First-principles data

Compound & Symmetry & System & Method & Result \\
\hline
HfSnSSe3 & - & sheet, on the lattice of TiSnSSe3 & r2SCAN & mean distance to the nearest neighbour 2.607 Å; height between the outermost atoms 3.212 Å; mean distance from the Hf site to its 6 nearest neighbours 2.628 Å \\
HP1-silicon disulfide & - & [010]–[100] shear strain: +1.2% & HSE06+D3 & mean distance to the nearest neighbour 2.123 Å; shortest distance from Si to its first shell of neighbours 2.121 Å; longest distance from Si to its first shell of neighbours 2.132 Å \\
cubic indium germanate & - & (111) in-plane biaxial strain of +1.5%, no out-of-plane cell relaxation & HSE06 & mean distance to the nearest neighbour 1.955 Å; shortest distance from Ge to its first shell of neighbours 1.881 Å; longest distance from Ge to its first shell of neighbours 1.910 Å \\
Zr6Ge2N & P-31m & +2% biaxial strain in the (11-20) plane, other dimensions held & r2SCAN & mean distance to the nearest neighbour 2.426 Å; shortest distance from N to its first shell of neighbours 2.362 Å; longest distance from N to its first shell of neighbours 2.362 Å \\
Zr2BC & Cmcm & on the lattice of Zr2BN & r2SCAN & mean distance to the nearest neighbour 2.162 Å; mean distance from the C site to its 6 nearest neighbours 2.306 Å \\
SnCd2GeP2Sb2 & C2, No. 5 & at the lattice parameters of Cd2SnGeP2As2 & r2SCAN & mean distance to the nearest neighbour 2.436 Å; mean distance from the Sb site to its 4 nearest neighbours 2.659 Å \\
manganese mononitride (MnN) & I4/mmm, No. 139 & (001) in-plane biaxial strain of +2%, no out-of-plane cell relaxation & PBEsol & mean distance to the nearest neighbour 2.021 Å; shortest distance from N to its first shell of neighbours 2.021 Å; longest distance from N to its first shell of neighbours 2.094 Å \\
Pt2Cr2TiTa3 & I4mm, No. 107 & at the lattice parameters of Ta3TiMo2Pt2 & r2SCAN & mean distance to the nearest neighbour 2.744 Å; mean distance from the Cr site to its 14 nearest neighbours 2.929 Å \\
Ta2Ti2Se7Te & Pm, No. 6 & (001) in-plane biaxial strain of -3%, no out-of-plane cell relaxation & r2SCAN+D3(BJ) & mean distance to the nearest neighbour 2.557 Å; shortest distance from Ta to its first shell of neighbours 2.570 Å; longest distance from Ta to its first shell of neighbours 2.588 Å \\
In2PbO4 & Fd-3m, No. 227 & at the lattice parameters of CaIn2O4 & HSE06 & mean distance to the nearest neighbour 2.186 Å; mean distance from the Pb site to its 4 nearest neighbours 2.298 Å \\
V2Se3 & C2/m, No. 12 & +1.6% strain along [010], no Poisson relaxation & r2SCAN+D3(BJ) & mean distance to the nearest neighbour 2.460 Å; shortest distance from Se to its first shell of neighbours 2.429 Å; longest distance from Se to its first shell of neighbours 2.568 Å \\
AlNiRu & P3m1, No. 156 & at the lattice parameters of CoNiAl & PBEsol & mean distance to the nearest neighbour 2.449 Å; mean distance from the Ru site to its 12 nearest neighbours 2.575 Å \\
PZO (PbZrO3) & P21/m, No. 11 & +2.4% strain along [010], no Poisson relaxation & HSE06 & mean distance to the nearest neighbour 2.110 Å; shortest distance from Pb to its first shell of neighbours 2.225 Å; longest distance from Pb to its first shell of neighbours 2.350 Å \\
Ta8NiC4S8 & R-3m & +1% biaxial strain in the (0001) plane, other dimensions held & PBEsol & mean distance to the nearest neighbour 2.295 Å; shortest distance from S to its first shell of neighbours 2.370 Å; longest distance from S to its first shell of neighbours 2.519 Å \\
GaLuB2O6 & R-3, No. 148 & (0001) in-plane biaxial strain of +3%, no out-of-plane cell relaxation & r2SCAN & mean distance to the nearest neighbour 1.550 Å; shortest distance from O to its first shell of neighbours 1.394 Å; longest distance from O to its first shell of neighbours 1.394 Å \\
NiPd3Mn2 & C2/m, No. 12 & -2.4% strain along [010], no Poisson relaxation & r2SCAN & mean distance to the nearest neighbour 2.630 Å; shortest distance from Mn to its first shell of neighbours 2.626 Å; longest distance from Mn to its first shell of neighbours 2.959 Å \\
Pt5Ni4Co & P4/mmm & +1.8% shear strain between [110] and [001] & PBEsol & mean distance to the nearest neighbour 2.582 Å; shortest distance from Pt to its first shell of neighbours 2.578 Å; longest distance from Pt to its first shell of neighbours 2.673 Å \\
Ga4Se3S & P3m1, No. 156 & - & r2SCAN+D3(BJ) & mean distance to the nearest neighbour 2.419 Å; lattice constant a 3.711 Å; lattice constant c 15.91 Å; mean distance from the Ga site to its 4 nearest neighbours 2.426 Å \\
Pb2Cd2S2SeTe & Amm2, No. 38 & at the lattice parameters of Cd2Hg2S2SeTe & r2SCAN & mean distance to the nearest neighbour 2.633 Å; mean distance from the Pb site to its 4 nearest neighbours 2.883 Å \\
Y3ScIn4 & Im-3m & on the lattice of Y3ScAl4 & r2SCAN & mean distance to the nearest neighbour 3.074 Å; mean distance from the In site to its 8 nearest neighbours 3.074 Å \\
α-germanium selenide & - & (001) in-plane biaxial strain of +3%, no out-of-plane cell relaxation & r2SCAN+rVV10 & mean distance to the nearest neighbour 2.553 Å; shortest distance from Se to its first shell of neighbours 2.553 Å; longest distance from Se to its first shell of neighbours 2.595 Å \\
L10 iron platinum & P4/mmm, No. 123 & [110]–[001] shear strain: +3% & r2SCAN & mean distance to the nearest neighbour 2.645 Å; shortest distance from Fe to its first shell of neighbours 2.645 Å; longest distance from Fe to its first shell of neighbours 2.729 Å \\
fcc rhodium metal & - & +2.4% strain along [111], no Poisson relaxation & r2SCAN & mean distance to the nearest neighbour 2.687 Å; shortest distance from Rh to its first shell of neighbours 2.687 Å; longest distance from Rh to its first shell of neighbours 2.730 Å \\
Cu4Co & P42/m, No. 84 & at the lattice parameters of PdCu4 & PBEsol & mean distance to the nearest neighbour 2.499 Å; mean distance from the Co site to its 12 nearest neighbours 2.568 Å \\